HSE06 on r2SCAN+rVV10 geometries predicts that HfO2:Nd (Pca2₁, 6.25% cation-site substitution, 1.56% of O sites vacant for charge balance) (biaxially strained (0%) (001) film, single Hf30Nd2O63 SQS, coherent polarization reversal through the tetragonal structure) (remark: the tetragonal structure is distorted; 4f levels left out) has a theoretical band-gap energy (at the transition state) of 5.2 eV. DD-PBE0 on r2SCAN+rVV10 geometries gives perovskite-type KTaO3 ((110) film at -2% biaxial strain, space group Cmmm) (remark: not checked against measurements) a theoretical band-gap energy of 3.8 eV. HSE06 on r2SCAN+rVV10 geometries gives rock salt Al0.75Sc0.25N with Ca on 8.33% of the cation sites and Zr on 8.33% of the cation sites (stress-free, one quasi-random Al28Sc12Zr4Ca4N48 cell) (remark: this method missed its lab check) a theoretical band-gap energy (counting any defect levels) of 1.7 eV. HSE06 on r2SCAN+rVV10 geometries gives HfO2:Ba (Pca2₁, 6.25% cation-site substitution, 3.12% of O sites vacant for charge balance) ((001) film, +2% biaxial strain, Hf30Ba2O62 SQS cell, homogeneous polarization switching via Pbcm with O crossing the cation planes) a theoretical band-gap energy (at the transition state) of 5.0 eV. HSE06 on r2SCAN+rVV10 geometries gives ZnO with dual cation substitution by Na (8.33%) and Y (8.33%) in the layered-hexagonal (h-BN-type) phase, layers held planar (σ = 0, single SQS configuration, Zn40Na4Y4O48) (remark: this method missed its lab check) a theoretical band-gap energy (counting any defect levels) of 2.6 eV. r2SCAN gives the antipolar Pbca phase of ZrO2 with Gd substituted on 12.5% of the cation sites and 3.12% of the O sites vacant for charge compensation (in-plane lattice fixed to the polar phase's (001) plane at -2% biaxial strain, most stable orientation of this phase, one Zr28Gd4O62 special quasirandom structure) (remark: not checked against measurements; 4f levels left out) a theoretical band-gap energy (counting any defect levels) of 4.2 eV. HSE06 on r2SCAN+rVV10 geometries gives non-polar o-HfO2 (Pbcn) containing Mg on 3.12% of the cation sites, charge-balancing vacancies on 1.56% of the O sites and excess uncompensated vacancies on 1.56% of the O sites (σ = 0, single SQS configuration, Hf31MgO62) (remark: not checked against measurements) a theoretical band-gap energy (counting any defect levels) of 2.6 eV. HSE06 on r2SCAN+rVV10 geometries gives zinc blende ZnO with La on 8.33% of the cation sites and compensating vacancies on 4.17% of the cation sites (stress-free, one quasi-random Zn42La4O48 cell) (remark: this method missed its lab check) a theoretical band-gap energy (counting any defect levels) of 2.8 eV. HSE06 on r2SCAN+rVV10 geometries predicts that Pb-alloyed BaTiO3 perovskite with 4 Pb on the Ba sublattice per 8 formula units (space group P42mc, single quasi-random configuration, relaxed stress-free cell) (remark: not checked against measurements) has a theoretical band-gap energy of 3.2 eV. HSE06 on r2SCAN+rVV10 geometries gives an α-PbO2-type (TiO2)_16 cell with La occupying 2 and W occupying 1 of the Ti positions (most stable arrangement identified, P1 cell fully relaxed at 0 GPa) (remark: not checked against measurements; the α-PbO2-type cell is partly reconstructed; the α-PbO2-type cell's phonons weren't tested) a theoretical band-gap energy of 4.0 eV. HSE06 on r2SCAN+rVV10 geometries gives HfO2:Mg (Pca2₁, 6.25% cation-site substitution, 3.12% of O sites vacant for charge balance) (Hf30Mg2O62 SQS (one configuration), (111) film strained biaxially by -2%, collective polarization reversal with role reversal of polar and spacer layers) a theoretical band-gap energy (at the transition state) of 5.6 eV. r2SCAN predicts that Hf0.75Zr0.25O2 with the monoclinic P21/c structure and 6.25% cationic substitution by Ti (σ = 0, single SQS configuration, Hf23Zr7Ti2O64) (remark: not checked against measurements) has a theoretical band-gap energy (counting any defect levels) of 3.3 eV. HSE06 on r2SCAN+rVV10 geometries predicts that sphalerite-type AlN with Li and Hf occupying 12.5% and 25% of the cation sublattice, respectively (σ = 0, single SQS configuration, Al30Hf12Li6N48) (remark: this method missed its lab check) has a theoretical band-gap energy (counting any defect levels) of 1.7 eV. r2SCAN+rVV10 predicts that perovskite BaTiO3 with 1 Ti replaced by In and 1 O by F in a supercell of 8 formula units (most stable arrangement identified, P1 cell fully relaxed at 0 GPa) (remark: not checked against measurements) has a theoretical band-gap energy of 2.7 eV. HSE06 on r2SCAN+rVV10 geometries gives tetragonal P42/nmc Hf0.25Zr0.75O2 with Ga substituting 6.25% of the cation sites and charge-compensating vacancies on 1.56% of the O sites (σ = 0, single SQS configuration, Zr23Hf7Ga2O63) (remark: not checked against measurements) a theoretical band-gap energy (counting any defect levels) of 5.6 eV. HSE06 on r2SCAN+rVV10 geometries gives perovskite-type BaZrO3 with 2 Na on the Ba sublattice and 1 vacancy on the O sublattice per 8 formula units (most stable arrangement identified, unstressed, Pmm2 (No. 25)) (remark: not checked against measurements) a theoretical band-gap energy of 4.0 eV.